DFT results

1. Sc3PdGa (Cmcm, No. 63): r2SCAN meta-GGA mean Bader effective charge Q_B of Sc 1.24 e, mean Bader effective charge Q_B of Pd -1.93 e, mean Bader effective charge Q_B of Ga -1.54 e
2. NbCl4F (P-1, No. 2): r²SCAN+rVV10 mean Bader effective charge Q_B of Nb 2.58 e, mean Bader effective charge Q_B of Cl -0.46 e, mean Bader effective charge Q_B of F -0.73 e
3. Ba4CrSn3O12 (Im-3m): r²SCAN+U mean Bader effective charge Q_B of Ba 1.58 e, mean Bader effective charge Q_B of Cr 2.09 e, mean Bader effective charge Q_B of Sn 2.58 e, mean Bader effective charge Q_B of O -1.35 e
4. Ta2PtSe6 (C2/m, No. 12): r²SCAN+rVV10 mean Bader effective charge Q_B of Pt -0.06 e, mean Bader effective charge Q_B of Ta 1.82 e, mean Bader effective charge Q_B of Se -0.60 e
5. HfZrCoSi2 (C2/m, No. 12): r2SCAN meta-GGA mean Bader effective charge Q_B of Hf 1.55 e, mean Bader effective charge Q_B of Zr 1.35 e, mean Bader effective charge Q_B of Co -0.79 e, mean Bader effective charge Q_B of Si -1.06 e
6. GdTeI (Pmmn, No. 59): r²SCAN+rVV10 mean Bader effective charge Q_B of Gd 1.80 e, mean Bader effective charge Q_B of Te -1.16 e, mean Bader effective charge Q_B of I -0.64 e
7. MoRhPd (I4mm, No. 107): r2SCAN meta-GGA mean Bader effective charge Q_B of Mo 0.77 e, mean Bader effective charge Q_B of Rh -0.38 e, mean Bader effective charge Q_B of Pd -0.39 e
8. Mg6In2Al (P-62m, No. 189): r2SCAN meta-GGA mean Bader effective charge Q_B of Mg 1.39 e, mean Bader effective charge Q_B of In -2.59 e, mean Bader effective charge Q_B of Al -3.14 e
9. Co5Ni (Cmmm, No. 65): r2SCAN meta-GGA mean Bader effective charge Q_B of Co 0.04 e, mean Bader effective charge Q_B of Ni -0.22 e
10. Ba3Pd7Al2 (R-3m): r2SCAN meta-GGA mean Bader effective charge Q_B of Ba 1.18 e, mean Bader effective charge Q_B of Pd -1.00 e, mean Bader effective charge Q_B of Al 1.71 e
11. ScGaO3 (P63cm): r2SCAN meta-GGA mean Bader effective charge Q_B of Sc 2.12 e, mean Bader effective charge Q_B of Ga 1.97 e, mean Bader effective charge Q_B of O -1.37 e
12. La2Pd4AgZn3 (P-4m2, No. 115): r2SCAN meta-GGA mean Bader effective charge Q_B of La 1.60 e, mean Bader effective charge Q_B of Pd -0.81 e, mean Bader effective charge Q_B of Ag -0.26 e, mean Bader effective charge Q_B of Zn 0.10 e
13. LaNiRh2 (R-3m, No. 166): r2SCAN meta-GGA mean Bader effective charge Q_B of La 1.42 e, mean Bader effective charge Q_B of Ni -0.14 e, mean Bader effective charge Q_B of Rh -0.64 e
14. Y3(BO3)S3 (P-1): r2SCAN meta-GGA mean Bader effective charge Q_B of Y 2.14 e, mean Bader effective charge Q_B of B 2.41 e, mean Bader effective charge Q_B of O -1.58 e, mean Bader effective charge Q_B of S -1.36 e
15. C2H5N2Cl (Cmc21, No. 36): r²SCAN+rVV10 mean Bader effective charge Q_B of C 0.69 e, mean Bader effective charge Q_B of H 0.36 e, mean Bader effective charge Q_B of N -1.22 e, mean Bader effective charge Q_B of Cl -0.76 e
16. CrPSe4 (P-1, No. 2): r²SCAN+rVV10 mean Bader effective charge Q_B of Cr 1.25 e, mean Bader effective charge Q_B of P 0.52 e, mean Bader effective charge Q_B of Se -0.44 e
17. CaY3S4 (I4/mmm, No. 139): r2SCAN meta-GGA mean Bader effective charge Q_B of Ca 1.42 e, mean Bader effective charge Q_B of Y 1.76 e, mean Bader effective charge Q_B of S -1.67 e
18. Sr4BiO6 (R-3c, No. 167): r2SCAN meta-GGA mean Bader effective charge Q_B of Sr 1.58 e, mean Bader effective charge Q_B of Bi 1.99 e, mean Bader effective charge Q_B of O -1.38 e
19. ZnIn6Bi (C2/m, No. 12): r2SCAN meta-GGA mean Bader effective charge Q_B of Zn -0.05 e, mean Bader effective charge Q_B of In 0.05 e, mean Bader effective charge Q_B of Bi -0.24 e
20. Ca2Y3Te6 (C2/m, No. 12): r²SCAN+rVV10 mean Bader effective charge Q_B of Ca 1.45 e, mean Bader effective charge Q_B of Y 1.81 e, mean Bader effective charge Q_B of Te -1.39 e
21. ordered Mg0.5Zn0.5O (Pmc21, No. 26): r2SCAN meta-GGA mean Bader effective charge Q_B of Mg 1.73 e, mean Bader effective charge Q_B of Zn 1.26 e, mean Bader effective charge Q_B of O -1.50 e
22. Mg2HfNb3N6 (C2/m): r2SCAN meta-GGA mean Bader effective charge Q_B of Mg 1.73 e, mean Bader effective charge Q_B of Hf 2.28 e, mean Bader effective charge Q_B of Nb 1.92 e, mean Bader effective charge Q_B of N -1.91 e
23. Na4AgCu3F12 (Im-3): r²SCAN+U mean Bader effective charge Q_B of Na 0.90 e, mean Bader effective charge Q_B of Ag 0.85 e, mean Bader effective charge Q_B of Cu 1.43 e, mean Bader effective charge Q_B of F -0.73 e
24. Hf2NiGa3 (Cm, No. 8): r2SCAN meta-GGA mean Bader effective charge Q_B of Hf 1.44 e, mean Bader effective charge Q_B of Ni -0.91 e, mean Bader effective charge Q_B of Ga -0.66 e